First-principles data

r2SCAN gives Ga<sub>9</sub>Zr<sub>2</sub>Sc in P4/mmm a resistivity times mean free path along worst axis of 12.6 ×10⁻¹⁶ Ω m².
r2SCAN predicts that Ni12IrCu3 in P4/mmm has a resistivity times mean free path along worst axis of 16.8 ×10⁻¹⁶ Ω m² and a spin polarisation of current of 43 %.
r2SCAN gives V<sub>6</sub>Ge<sub>2</sub>P in P-62m a resistivity times mean free path along worst axis of 38.6 ×10⁻¹⁶ Ω m² and a spin polarisation of current of 49 %.
r2SCAN gives SnZn<sub>6</sub>Cu<sub>6</sub> in Immm a resistivity times mean free path along worst axis of 16.4 ×10⁻¹⁶ Ω m².
r2SCAN predicts that Co<sub>2</sub>Y<sub>3</sub> in Pnnm has a resistivity times mean free path along worst axis of 66.8 ×10⁻¹⁶ Ω m² and a spin polarisation of current of -35 %.
r2SCAN gives Ga<sub>2</sub>InPt<sub>9</sub> in P4/mmm a resistivity times mean free path along worst axis of 19.8 ×10⁻¹⁶ Ω m².
r2SCAN gives PtAu5 in Cmmm a resistivity times mean free path along worst axis of 12.7 ×10⁻¹⁶ Ω m².
r2SCAN predicts that Ga<sub>6</sub>Cu<sub>3</sub>Co in P3m1 has a resistivity times mean free path along worst axis of 41.7 ×10⁻¹⁶ Ω m².